{"formula": "model 3 of the SiO₂/Si(001) interface", "case": "Si atom (bonded to 1 F at 1.59 Å, 1 O at 1.62 Å and 2 Si at 2.33 to 2.36 Å; bonded to the added F; 0.8 Å into the Si from the interface) at a Si dangling bond (backed by two Si and one O) with added F (charge 0; 0.2 Å into the Si from the interface) in a stack", "xc": "r²SCAN ΔSCF on HSE06 geometries", "remark": "atoms' shifts narrowly missed their lab check; one small model of the interface; the frozen core made Si's shifts 12% too large in test molecules", "core-level Si 2p binding-energy shift (relative to the mean line inside the Si without the defect) [eV]": 2.02}